N2H4* → NH2NH* + H* step on ruthenium(0001) carrying 1.3 preadsorbed 1,3-cyclohexadiene (chd) molecules per nm², 1.59 nm² cell, chd: 1,3-cyclohexadiene / r2SCAN+rVV10//rev-vdW-DF2 (remark: the same calculation in rev-vdW-DF2 missed its lab check on clean surfaces' barriers; the search may have missed a lower arrangement of the layer) / forward barrier Ea,fwd, referenced to the adsorbed reactant: 0.83 eV / reverse barrier referenced to the products adsorbed separately: 1.74 eV
reaction Ni(CH2CHCH2)(Cp)* → Ni(Cp)* + CH2CHCH2* on Ni/Si-terminated NiSi(111) precovered with 5.2 Cl per nm², simulation cell of 1.16 nm² in the surface plane / RPBE//rev-vdW-DF2 (remark: the layer rearranges into a higher form than its reference, and a lower one may exist; the search may have missed a lower arrangement of the layer; the reactant is unbound in this method, so this means little) / forward barrier Ea,fwd, referenced to the adsorbed reactant: 2.01 eV